First-principles data

* B24SbAs23 (space group P31m, trigonal): r2SCAN+rVV10 bulk modulus 142 GPa
* Sc8HfB12N2F (space group P-3m1, trigonal): GGA-PBEsol mean surface energy of the equilibrium shape 0.66 J/m², share of the equilibrium shape on its main form of face 84 %, flatness of the equilibrium shape 10.80, elongation of the equilibrium shape 1
* Ti2S3 (space group P63/mmc, hexagonal): r2SCAN+rVV10 formation energy -1.6 eV/atom
* LiHoS2 (space group R-3m), (10-14) surface: r²SCAN surface energy 0.5 J/m2
* Pb2Al6SnSi6O24 (space group P-3, trigonal): r²SCAN bulk modulus 102 GPa
* Nb2Mo2O11 (space group Pmn21, orthorhombic): r²SCAN shear modulus 55 GPa, Young's modulus 145 GPa
* CsTb3Cu8Ge8 (space group P4/mmm, tetragonal): r²SCAN density 7.57 g/cm³, energy above competing phases 66 meV/atom, states at Fermi level 0.35 per eV per atom
* AgMg2GaSe4 (space group Pmn21): HSE computed band gap 2.6 eV